compound, symmetry, case, experiment, method, result
MgZnO2, Cm, -, -, DFT (PBEsol), unit-cell parameter a 10.69 angstrom; b 3.240 angstrom; unit-cell edge length c 9.073 angstrom
Al5BN4P2, "P3m1, #156", -, -, DFT (LDA), unit-cell parameter a 3.165 angstrom; unit-cell edge length c 16.25 angstrom
AlCu, R-3m, -, -, DFT (PBEsol), unit-cell parameter a 2.752 angstrom; unit-cell edge length c 12.19 angstrom
Y2GaInN4, "R-3m, #166", -, -, DFT (r2SCAN), unit-cell parameter a 3.355 angstrom; unit-cell edge length c 31.47 angstrom
TaWCo6, "P-6m2, #187", "substitutional Ni on the Co site (site 2 of 2), 8.33% Ni", -, DFT (PBE), unit-cell parameter a 5.132 angstrom; unit-cell edge length c 4.133 angstrom; average distance from the dopant site to its 12 nearest neighbors 2.554 angstrom; ΔV/V (per-atom volumes) 0.341 %
Ni3Cu3Al2, "R-3m, #166", -, -, DFT (PBE), unit-cell parameter a 4.067 angstrom; unit-cell edge length c 20.04 angstrom; volumetric mass density 7.301 g/cc; ⟨dNN⟩ 2.450 angstrom; separation of the closest pair of atoms 2.410 angstrom
TiSiGe, "F222, #22", "substitutional Nb on the Ti site (next to 4 Ge and 6 Si), 25% Nb", -, DFT (PBE), unit-cell parameter a 4.934 angstrom; b 8.477 angstrom; unit-cell edge length c 8.742 angstrom; average distance from the dopant site to its 10 nearest neighbors 2.759 angstrom; ΔV/V (per-atom volumes) 0.605 %
WTeO6, "R-3, #148", "substitutional Nb on the Te site, under +1% of biaxial strain in the (0001) plane (on the ordered crystal's own axes), 1 in 4", -, DFT (PBE), unit-cell parameter a 5.223 angstrom; unit-cell edge length c 13.35 angstrom; average distance from the dopant site to its 6 nearest neighbors 1.966 angstrom; ΔV/V (per-atom volumes) 1.207 %
NiBr2, R-3m, "In substituting for Ni, 8.33% In", -, PBE+D3(BJ), unit-cell parameter a 3.669 angstrom; unit-cell edge length c 18.17 angstrom; average distance from the dopant site to its 6 nearest neighbors 2.684 angstrom; ΔV/V (per-atom volumes) 1.791 %
InSc3Al2N6, "P3m1, #156", "substitutional Fe on the Sc site (site 2 of 3), 1 in 9", -, DFT (PBE), unit-cell parameter a 3.402 angstrom; unit-cell edge length c 15.94 angstrom; average distance from the dopant site to its 4 nearest neighbors 1.970 angstrom; ΔV/V (per-atom volumes) -1.257 %
V3Co, "Pm-3n, #223", "substitutional Ga on the Co site, 25% Ga", -, DFT (PBEsol), unit-cell parameter a 4.637 angstrom; average distance from the dopant site to its 12 nearest neighbors 2.630 angstrom; ΔV/V (per-atom volumes) 2.233 %
Hf3TiC2N2, "P4mm, #99", "substitutional S on the N site (next to 2 Hf and 4 Ti), 1 in 8", -, DFT (PBE), unit-cell parameter a 3.239 angstrom; unit-cell edge length c 9.187 angstrom; average distance from the dopant site to its 6 nearest neighbors 2.476 angstrom; ΔV/V (per-atom volumes) 2.839 %
TaWSi4, "C2/m, #12", -, -, DFT (r2SCAN), unit-cell parameter a 8.595 angstrom; b 3.240 angstrom; unit-cell edge length c 6.491 angstrom; angle β between the conventional lattice vectors a and c 112.1 °
Si4H, -, 2D sheet, -, DFT (PBEsol), unit-cell parameter a 3.841 angstrom; distance between the outermost atomic planes 13.16 angstrom
KLaSn2O6, "Amm2, #38", -, -, DFT (PBE), unit-cell parameter a 8.266 angstrom; b 5.795 angstrom; unit-cell edge length c 5.796 angstrom; volumetric mass density 6.118 g/cc; ⟨dNN⟩ 2.209 angstrom; mean K–neighbor distance (12 nearest neighbors) 3.044 angstrom
ordered Ge0.375Si0.625, "P3m1, #156", -, -, DFT (PBEsol), unit-cell parameter a 3.894 angstrom; unit-cell edge length c 12.84 angstrom
KO3Cl phase II, "R3m, #160", -, -, DFT (r2SCAN), unit-cell parameter a 5.742 angstrom; unit-cell edge length c 8.505 angstrom
Mg2AsCl, R-3m, -, -, DFT (PBE), unit-cell parameter a 4.009 angstrom; unit-cell edge length c 18.97 angstrom; volumetric mass density 2.999 g/cc; ⟨dNN⟩ 2.724 angstrom; mean Cl–neighbor distance (6 nearest neighbors) 3.002 angstrom
rock-salt LaS, "Fm-3m, #225", -, "a = 5.84 Å (rock-salt), density = 5.61 g/cm³ (cubic, 298 K)", DFT (PBE), unit-cell parameter a 5.878 angstrom; volumetric mass density 5.592 g/cc; ⟨dNN⟩ 2.939 angstrom; mean S–neighbor distance (6 nearest neighbors) 2.939 angstrom
ordered Mg0.75Zn0.25O, "Pm-3m, #221", "substitutional Cu on the Mg site, 1 in 12", -, DFT (r2SCAN), unit-cell parameter a 4.225 angstrom; average distance from the dopant site to its 6 nearest neighbors 2.131 angstrom; ΔV/V (per-atom volumes) 0.154 %
ordered Ge1.5Si1.5N4, "R-3m, #166", -, -, DFT (PBEsol), unit-cell parameter a 5.633 angstrom; unit-cell edge length c 13.88 angstrom
Zn2Ga3AlO8, "R-3m, #166", -, -, DFT (PBEsol), unit-cell parameter a 5.877 angstrom; unit-cell edge length c 14.28 angstrom; volumetric mass density 5.770 g/cc; ⟨dNN⟩ 1.952 angstrom; mean Zn–neighbor distance (4 nearest neighbors) 1.969 angstrom
Ga3AlN2P2, "P3m1, #156", -, -, DFT (PBEsol), unit-cell parameter a 3.493 angstrom; unit-cell edge length c 11.49 angstrom
ScBi2AlO6, "R-3, #148", "substitutional Pb on the Bi site, 1 in 8", -, DFT (PBEsol), unit-cell parameter a 5.609 angstrom; unit-cell edge length c 13.26 angstrom; average distance from the dopant site to its 6 nearest neighbors 2.467 angstrom; ΔV/V (per-atom volumes) -0.255 %